Compound & Case & Theory & Remark & Hf 4f7/2 binding energy (referenced to the vacuum level of the adsorbate-free surface, calibrated to one measured line) [eV] \\
\hline
hydroxylated ($\bar{1}$11) face of monoclinic-phase HfO$_{2}$ bearing 2.3 terminal and 2.3 bridging OH groups per square nanometer & surface Hf atom (bonded to 6 O, and to N of the adsorbate; 1.8 Å below the adsorbate-free surface's top heavy atom) beside intact adsorbed MeNH2, surface coverage 0.76 nm⁻² & HSE06 ΔSCF on r²SCAN+rVV10 geometries & its lab check passed, but had no case like this; its calibration, in a metal, may not carry over; less sure for a transition metal in a compound & 21.40 \\